First-principles data

SnHgCu2Se2S2 [C2, no. 5] by HSE06 with spin-orbit coupling → linear-in-k spin-splitting parameter of the valence band edge from HSE06 0.60 eV Å, linear-in-k spin-splitting parameter of the conduction band edge from HSE06 0.28 eV Å, HSE06-calculated overall uniaxial share of spin polarisation at the conduction band edge 68 %, Eg^dir − Eg (HSE06+SOC) 0.01 eV, overall proportion of VBM spin polarization along one axis from HSE06 97 %, valence-band-edge valley splitting calculated with HSE06 0.000 meV